First-principles data

With HSE06+D3(BJ)//r²SCAN+rVV10, we obtain for a lone Mg ad-atom directly on InAs(110), with no layer in between (remark: the same calculation in r2SCAN+rVV10 missed its lab check on metal adatoms; the adatom is metastable, as it's lower once it enters or rearranges the surface) an adsorption energy referenced to the isolated gas-phase atom (negative if bound) of -1.620 eV. With r2SCAN, we obtain for an N dangling bond (backed by two Si) near the interface of Si3N4 on GaN(1-100) (3.1 Å into the amorphous Si3N4 from interface 1, total charge 0, reaction: N• + H2 → N-H + H) (remark: one path at one site in one model; only H's modes are counted, with one too many at the saddle; not checked against measurements) a ΔE$_{ZPE}$‡ (forward, H) of -0.043 eV, a zero-point energy correction to the forward activation energy, with deuterium of -0.031 eV, a ΔE$_{ZPE}$,rev (H) of -0.009 eV, a zero-point energy correction to the reverse barrier for deuterium of -0.006 eV, a ΔE$_{ZPE}$ (reaction, H) of -0.034 eV and a ZPE correction to the reaction energy (D) of -0.024 eV. Calculations on the reactant complex of the gas-phase protolysis Al(CH3CH(CH3)O)(CH3O)(CH3) + CH3OH → Al(CH3CH(CH3)O)(CH3O)2 + CH4 (singlet) with r²SCAN-D4//ωB97X-D3(BJ) (remark: not checked against measurements) yield a ΔH(298 K) relative to separated reactants of -93.3 kJ/mol. With r2SCAN, we obtain for C on O's site next to C on O's site in HfO2 [Pca21] (charge +4, at a 4-fold site of O, C1 symmetry) a length of the defect's C-C bond of 1.345 Å and a total magnetic moment (spin contribution) of 0 μ_B. Calculations on [Zr(C$_2$H$_3$O$_2$)$_2$(OH)$_3$]⁻ dissolved in water (pentagonal bipyramidal, singlet, ligand bound by 4 carboxyl O; ligand, in any protonation state: acetate) with B3LYP-D4/C-PCM with 12 explicit outer waters yield a mean Zr–O_carboxyl distance of 2.334 Å, an average zirconium–hydroxide bond distance of 2.033 Å, a hydrogen-bond number N$_{HB}$ (donor: solute, acceptor: outer waters) of 2 and a total number of HBs accepted from the outer solvating waters of 10. Calculations on the band of the umbrella of CH3 bonded to C (3 modes per cell) at the reacting site before the step O-H* + O-SiH2(NHtBu)* → (O)2SiH2* + tBuNH2 (earlier: SiH2(NHtBu)2 binds at O-H and loses NHtBu as tBuNH2) on amorphous InGaZnO$_4$ with 6.9 OH/nm² (1.2 nm² cell) with PBEsol (remark: not checked against measurements; one small patch, and a learned potential made the glass; rough, from few k-points) yield an in-plane infrared intensity I$_x$ + I$_y$ per cell of 70 km/mol. With rev-vdW-DF2, we obtain for AlH2(acac) adsorbed on Al/Ru-terminated RuAl(110) (acac: acetylacetonate) a shortest Al–Ru bond length between adsorbate and surface of 2.46 Å, a minimum Al-Al bond length between adsorbate and surface of 2.93 Å, a shortest H–Ru bond length between adsorbate and surface of 1.67 Å, a longest C-C bond length in the adsorbate of 1.50 Å, a length of the Al–O bond in the adsorbed state of 1.84 Å and a length of the C–O bond in the adsorbed state of 1.29 Å. With HISS, we obtain for Sc$_\text{B}$ in c-BAs (net spin 1 μB at charge +1 and 0 μB at charge 0) (remark: it has rearranged away from the named sites; other motions may carry the capture; one vibration describes it poorly; from an extrapolated curve; such barriers missed their lab check, and real ones can be far lower) a Marcus barrier for electron capture in charge state +1 of 0.80 eV. Calculations on Ni(Me-amd)2 adsorbed on Ni/Si-terminated NiSi(111) precovered with 1.3 Me-amd per nm² (1.54 nm² cell, Me-amd: N,N'-dimethylacetamidinate) with RPBE//rev-vdW-DF2 (remark: the same calculation in rev-vdW-DF2 missed its lab check on clean surfaces) yield an adsorption energy E$_{ads}$ (negative = bound) of -1.10 eV and an adsorption energy difference from the bare surface (positive if weaker) of 1.26 eV. Calculations on polar Pca2₁ ZrO$_2$ with cation-site fractions of 6.25% Ca and 12.5% Ta (stress-free, one quasi-random Zr26Ta4Ca2O64 cell, single domain, axis 1 the long one and 3 along the polarization as counted from fluorite) with r²SCAN+rVV10 (remark: not checked against measurements) yield a piezoelectric coefficient d$_{33}$ of -2.2 pm/V, a piezoelectric coefficient d$_{31}$ of -3.0 pm/V, a piezoelectric coefficient d$_{32}$ of -3.0 pm/V, a piezoelectric coefficient d$_{15}$ of -1.5 pm/V, a piezoelectric coefficient d$_{24}$ of 13.4 pm/V and a clamped-film piezoelectric coefficient d33,f along c of -4.07 pm/V. Calculations on the gas-phase oxidative addition Ir(EtCp)(CO) + Si2H6 → Ir(EtCp)(SiH3)2(CO) with ωB97X-D3(BJ) yield a ΔS$_{rxn}$ at 298 K and 1 bar of -196.1 J/(mol K) and a zero-point energy correction to the reaction enthalpy of 13.0 kJ/mol. With r²SCAN+rVV10, we obtain for an O atom (bonded to C and In; accepting 2 H bonds from O) of intact adsorbed InMe2(OiPr) on hydroxylated α-cristobalite SiO$_2$(101) (single silanols, 4.9 OH/nm²) (coverage 0.61 per nm²) (remark: at best metastable, as a reacted form is lower) a d(O–C) of 1.44 Å, a d(O–In) of 2.16 Å, a minimum H···A hydrogen-bond distance with this atom as acceptor A and O as donor of 1.55 Å and a height z (z = 0 at the top heavy atom of the adsorbate-free surface) of 1.4 Å. With HSE06 on r²SCAN geometries, we obtain for Co substituting for Al at a c-type threading screw dislocation (TSD) in aluminum nitride (AlN) [No. 186] (Burgers vector [0001], line along [0001], lowest core structure found, one defect per 10.0 Å of line) (remark: not checked against measurements) an equilibrium charge state q at the dislocation core for E$_F$ = E$_{VBM}$ + E$_g$/2 of -1 e, an equilibrium charge state q in the bulk for E$_F$ = E$_{VBM}$ + E$_g$/2 of -1 e, a core-site defect level (0/-1) above bulk E$_v$ of 2.68 eV, a core-site defect level (-1/-2) above bulk E$_v$ of 3.67 eV, a charge transition level ε(+1/0) in the bulk, relative to the VBM of 0.56 eV and a charge transition level ε(0/-1) in the bulk, relative to the VBM of 2.11 eV. Calculations on the aqueous-phase reaction between CH$_3$C(O)OOH and SiF(OH)(GeH$_3$)$_2$ forming CH$_3$COOH and SiF(OH)(GeH$_3$)(OGeH$_3$) (undissociated molecules at 1 mol/L in pure water, no explicit solvent) with ωB97M-V/C-PCM//B3LYP-D4 (remark: checked against only a few measurements) yield a free energy of reaction ΔG$_r$ (T = 25 °C) of -473.3 kJ/mol. Calculations on the V$_\text{Si}$–P$_\text{Si}$ center in 3C-SiC [No. 216] (3C polytype, charge 0, spin 3/2, about Cs symmetry, nucleus: C with 3 Si at 1.84 Å, with the most spin) with r²SCAN on HSE06 geometries (remark: in a test radical the isotropic part was over 25% off the all-electron value) yield an isotropic ¹³C hyperfine coupling constant of 56.3 MHz and a ¹³C anisotropic hyperfine parameter b (A∥ = a + 2b) of 20.0 MHz. Calculations on a lone chromium adatom on monolayer MoSe$_2$ with r²SCAN+rVV10 yield a distance to the closest Se atom at the energetically most favorable site of 2.57 Å, a height h at the preferred adsorption site, above the top atom of the clean surface of 1.71 Å, a Bader charge at the preferred adsorption site of 0.59 e and a magnitude of the adatom's Hirshfeld magnetic moment (spin only) at the lowest-energy site of 4.79 μ_B. Calculations on the recoil ejection of O from the surface of rearranged form of fluorinated wurtzite ZnO(10-10), with F (kick 50° from the outward normal at a random open azimuth to the O atom, which has 3 O-Zn bonds to the surface and lies 1.73 Å below the highest atom, 1.34 nm² cell at 0 K) with HSE06 on r²SCAN geometries (remark: not checked against measurements) yield a neutral O removal energy at frozen geometry of 6.41 eV. With r2SCAN, we obtain for the recoil ejection of O from the surface of Ru(0001), with a quarter layer of O in hcp hollows (2×2) (kick 50° from the outward normal at a random open azimuth to the O atom, which has 3 O-Ru bonds to the surface and is outermost, 1.01 nm² cell at 0 K) a pre-kick mean O-Ru bond length to the surface of 2.00 Å, a pre-kick Bader charge of the kicked O of -0.87 e and an avg. Bader charge (bonded Ru neighbors, pre-kick) of 0.22 e. With r²SCAN ΔSCF on r²SCAN+rVV10 geometries, we obtain for a C atom (bonded to H, 2 C and Ru; one of 8 alike) of intact adsorbed Ru(EtCp)2 on clean (0001)-oriented α-Al$_2$O$_3$ surface (coverage 0.73 per nm²) (remark: not checked against measurements) a core-level C 1s binding-energy shift (relative to C bonded to H, 2 C and Ru in gaseous Ru(EtCp)2, a mean over 8 such atoms) of 0.34 eV, an initial-state part of the C 1s shift (relative to C bonded to H, 2 C and Ru in gaseous Ru(EtCp)2, a mean over 8 such atoms) of 1.11 eV and a final-state (screening) part of the C 1s shift (relative to C bonded to H, 2 C and Ru in gaseous Ru(EtCp)2, a mean over 8 such atoms) of -0.77 eV. Calculations on an O-vacancy–N complex near the interface of non-crystalline Al$_2$O$_3$ on ZnO(11$\bar{2}$0) (0.5 Å into the amorphous Al2O3 from interface 1) with HSE06 (remark: one site in one model; a lower structure may be missing; not checked against measurements) yield a binding energy relative to an isolated N atom with the Fermi level at the conduction band minimum of ZnO (positive = bound) of 4.33 eV. Calculations on a dangling bond on a Ga atom bonded to three N, with H added, near the interface of Si$_3$N$_4$ on the polar orientations of Al$_{0.25}$Ga$_{0.75}$N (0.6 Å into the Al0.25Ga0.75N from interface 1, the metal face, (0001), of Al0.25Ga0.75N against Si3N4) with r2SCAN (remark: one site in one model; the defect moves or rebonds away from this site; a lower structure may be missing; not checked against measurements) yield a binding energy relative to an isolated H atom with the Fermi level at the conduction band minimum of Al$_{0.25}$Ga$_{0.75}$N (positive = bound) of 2.47 eV. Calculations on the He–vacancy complex in Pd [No. 225] with RPBE on rescaled r²SCAN geometries (remark: not checked against measurements; run without spin, though r2SCAN would give the crystal moments) yield a log10 of the vacancy concentration per host atom required to trap 50% of the He at 100 °C of -34.4, a log10 of the vacancy concentration per host atom required to trap 50% of the He at 400 °C of -18.6 and a log10 of the vacancy concentration per host atom required to trap 50% of the He at 800 °C of -11.3. Calculations on the surface reaction CH$_2$CH(CH$_2$)O_ads → CH$_2$CHCH$_2$_ads + O_ads on single-crystal Rh(100) with harmonic transition-state theory on rev-vdW-DF2 (remark: this method missed its lab check on barriers) yield a log10 of the forward rate constant in s⁻¹ at 200 °C of 7.4, a log10 of the forward rate constant in s⁻¹ at 300 °C of 8.5, a log10 of the forward rate constant in s⁻¹ at 400 °C of 9.3 and a log10(k$_{rev}$/s⁻¹) at 300 °C, per site at unit coverages of 0.9. Calculations on O_i near the SiO$_2$/Al$_{0.25}$Ga$_{0.75}$N interfaces (polar faces of Al$_{0.25}$Ga$_{0.75}$N) (0.5 Å into the amorphous SiO2 from interface 2, the N face, (000-1), of Al0.25Ga0.75N against SiO2, bonded to 1 Ga + 1 Si at charge +2, bonded to 1 Ga + 1 Si at charge -2, Fermi level at the VBM of Al0.25Ga0.75N, against O2 molecules) with HISS (remark: one site in one model; includes a wider rearrangement of the stack; an unsure charge correction; its depth differs with its charge; not checked against measurements) yield an E$_{form}$(q = -2) of 5.28 eV. With dielectric-dependent range-separated hybrid r²SCAN, we obtain for an adatom of As on free-standing monolayer 2H-WSe2 a favored charge state with the Fermi energy at the gap centre of 0.00 e, a maximum stable charge state of 1 e and a minimum stable defect charge q$_{min}$ of -1 e. Calculations on MoOCl$_4$ on Si-terminated Mo$_3$Si(110) with a preadsorbed N(CH$_3$)$_2$ density of 3.0 × 10¹⁴ cm⁻² (1.35 nm² cell) with rev-vdW-DF2 (remark: this method missed its lab check on clean surfaces) yield an adsorption energy E$_{ads}$ (negative = bound) of -3.10 eV and an adsorption energy difference from the bare surface (positive if weaker) of 0.38 eV. Calculations on a C atom (in C10H9ClHf; bonded to 2 C and Hf, and to 2 W of the surface) of reacted HfCp2Cl2 (split into C10H9ClHf (on W), H (on W) and Cl (on W)) on bare W(110) (coverage 0.88 per nm²) with r²SCAN ΔSCF on r²SCAN+rVV10 geometries (remark: not checked against measurements; other products may be lower) yield a core-level C 1s binding-energy shift (relative to C bonded to H, 2 C and Hf in gaseous HfCp2Cl2, after adding the adsorbate-free surface's work function) of -1.39 eV. Calculations on the gas-phase ligand exchange MoO2(acac)2 + BH3 → MoH(O)2(acac) + BH2OC(CH3)(CHC(CH3)(O)) (acac: acetylacetonate) with transition-state theory with Eckart tunneling on PBE0-D3(BJ)//ωB97X-D3(BJ) (ωB97X-V for some structures) (remark: not checked against measurements; overstated, as the saddle lies below the reactants) yield a base-10 logarithm of the limiting high-pressure rate constant k$_∞$ in cm³ molecule⁻¹ s⁻¹ at 100 °C of -12.8, a base-10 logarithm of the limiting high-pressure rate constant k$_∞$ in cm³ molecule⁻¹ s⁻¹ at 200 °C of -12.9, a base-10 logarithm of the limiting high-pressure rate constant k$_∞$ in cm³ molecule⁻¹ s⁻¹ at 300 °C of -13.0 and a base-10 logarithm of the limiting high-pressure rate constant k$_∞$ in cm³ molecule⁻¹ s⁻¹ at 400 °C of -13.1. With G0W0@ωB97X-D3(BJ)//ωB97X-D3(BJ), we obtain for gaseous Si(NEtMe)(OMe)3 (name: (ethylmethylamino)trimethoxysilane) (remark: not checked against measurements) an E$_B$ of occupied level 20 (numbered from the HOMO, degenerate levels grouped) of 21.8 eV, an E$_B$ of occupied level 21 (numbered from the HOMO, degenerate levels grouped) of 22.3 eV, an E$_B$ of occupied level 22 (numbered from the HOMO, degenerate levels grouped) of 22.7 eV, an E$_B$ of occupied level 23 (numbered from the HOMO, degenerate levels grouped) of 23.9 eV, an E$_B$ of occupied level 24 (numbered from the HOMO, degenerate levels grouped) of 27.7 eV and an E$_B$ of occupied level 25 (numbered from the HOMO, degenerate levels grouped) of 30.8 eV. With ωB97M-V/SMD//B3LYP-D4 with no outer waters, we obtain for [In(H$_2$O)$_6$]³⁺(aq) + C$_5$H$_8$NO$_2$⁻(aq) ⇌ [In(C$_5$H$_8$NO$_2$)(H$_2$O)$_4$]²⁺(aq) + 2 H$_2$O (ligand, in any protonation state: L-prolinate) (remark: this method missed its lab check; the method's mean absolute error on like measurements is 9.3 log units) a log10 of the stability constant at 25 °C of 19.0 and a ΔG° of reaction at 25 °C of -108.4 kJ/mol. Calculations on the V$_\text{Y}$–V$_\text{O}$ center in cubic Y$_2$O$_3$ [No. 206] (charge -2, spin 1/2, on the Y site with 6 O at a mean 2.28 Å, about C1 symmetry, nucleus: Y with 5 O at 2.11 to 2.34 Å, 3.7 Å from the atom with the most spin) with PBEsol on HSE06 geometries yield a net unpaired spin inside the atomic Voronoi polyhedron of 0.132 electrons. Calculations on Au self-diffusion along the Σ5 (001) twist grain boundary in fcc Au with RPBE (remark: the same calculation in r2SCAN missed its lab check) yield a v_Au migration energy, [310] direction of 0.08 eV and a v_Au migration energy, [$\bar{1}$30] direction of 0.06 eV.